Within r2SCAN meta-GGA, a (11-20)-oriented surface of Co1 Cu1 La2 O6 (R-3) (film 5.5 angstroms in thickness) is found to have a mean NN distance of 1.941 Å, a distance between the top and bottom atomic planes of the slab of 4.854 Å and a shortest nearest-neighbor distance of 1.715 Å.
A (100)-oriented surface of In1 Ni2 U2 (P4/mbm) (film 11.2 angstroms in thickness) was studied in GGA-PBEsol (remark: doubtful), where its mean NN distance equals 2.594 Å, its distance between the top and bottom atomic planes of the slab equals 9.635 Å and its shortest nearest-neighbor distance equals 2.489 Å.
A (001)-oriented surface of In1 Ti3 (Pmmn) (film 10.5 angstroms in thickness) was studied in r2SCAN meta-GGA, where its mean NN distance equals 2.821 Å, its distance between the top and bottom atomic planes of the slab equals 8.928 Å and its shortest nearest-neighbor distance equals 2.783 Å.
Within r2SCAN meta-GGA, the (101) surface of ZrBi (P4/nmm) (13.4 Å film) is found to have a mean NN distance of 2.928 Å, a distance between the top and bottom atomic planes of the slab of 11.71 Å and a shortest nearest-neighbor distance of 2.756 Å.
Within r2SCAN meta-GGA, the (110) surface of CaIrB (C2/m) (10.9 Å film) is found to have a mean NN distance of 2.302 Å, a distance between the top and bottom atomic planes of the slab of 9.266 Å and a shortest nearest-neighbor distance of 1.947 Å.
The (110) surface of RbNbS3 (Cmc21) (12.2 Å film) was studied in GGA-PBEsol, where its mean NN distance equals 2.514 Å, its distance between the top and bottom atomic planes of the slab equals 9.836 Å and its shortest nearest-neighbor distance equals 2.257 Å.
A (100)-oriented surface of Ag2 Ca1 Ga2 (P4/nmm) (film 6.4 angstroms in thickness) was studied in GGA-PBEsol, where its mean NN distance equals 2.675 Å, its distance between the top and bottom atomic planes of the slab equals 4.426 Å and its shortest nearest-neighbor distance equals 2.478 Å.
A (100)-oriented surface of Al5 As1 N1 P3 (Imm2) (film 7.5 angstroms in thickness) was studied in GGA-PBEsol, where its mean NN distance equals 2.209 Å, its distance between the top and bottom atomic planes of the slab equals 7.080 Å and its shortest nearest-neighbor distance equals 1.865 Å.
Within r2SCAN meta-GGA, a (010)-oriented surface of ordered TiW0.5Mo0.5C2 (C2/m) (film 6.1 angstroms in thickness) is found to have a mean NN distance of 2.055 Å, a distance between the top and bottom atomic planes of the slab of 4.628 Å and a shortest nearest-neighbor distance of 1.992 Å.
Within HSE06 hybrid DFT, the (100) surface of Cd5Se2Te3 (Imm2) (9.0 Å film) is found to have a mean NN distance of 2.672 Å, a distance between the top and bottom atomic planes of the slab of 7.464 Å and a shortest nearest-neighbor distance of 2.595 Å.
A (100)-oriented surface of Fe7 Ni3 (C2/m) (film 18.8 angstroms in thickness) was studied in GGA-PBEsol, where its mean NN distance equals 2.437 Å, its distance between the top and bottom atomic planes of the slab equals 17.58 Å and its shortest nearest-neighbor distance equals 2.409 Å.
Within GGA-PBEsol, a (10-10)-oriented surface of Pd1 Pt2 Sn6 (P-3m1) (film 11.8 angstroms in thickness) is found to have a mean NN distance of 2.719 Å, a distance between the top and bottom atomic planes of the slab of 10.47 Å and a shortest nearest-neighbor distance of 2.607 Å.